With r2SCAN ΔSCF on r2SCAN+rVV10 geometries, we obtain for a surface In atom (bonded to 5 O, and to Cl of the adsorbate; 1.2 Å below the adsorbate-free surface's top heavy atom) beside the adsorbed product of the step MoO2Cl2 → MoO2Cl* + Cl* on clean bixbyite In2O3(111) surface (at a coverage of 0.56/nm²) (remark: its lab check passed, but had no case like this; the product may have lower forms) an In 3d5/2 core-level shift with respect to the substrate line of 0.35 eV, an initial-state component of the In 3d5/2 binding energy shift with respect to the substrate line of 0.28 eV and an In 3d5/2 XPS shift due to final-state effects, measured from the substrate's own peak of 0.07 eV.
With PBEsol ΔSCF on r2SCAN+rVV10 geometries, we obtain for a surface In atom (bonded to 3 P, and to O of the adsorbate; 0.5 Å below the adsorbate-free surface's top heavy atom; one of 2 alike) beside the adsorbed product of the step MoO2Cl2 → MoO2Cl* + Cl* on bare (110) face of InP (at a coverage of 0.68/nm²) (remark: its lab check passed, but had no case like this; the product may have lower forms) an In 3d5/2 core-level shift with respect to the substrate line of 0.04 eV.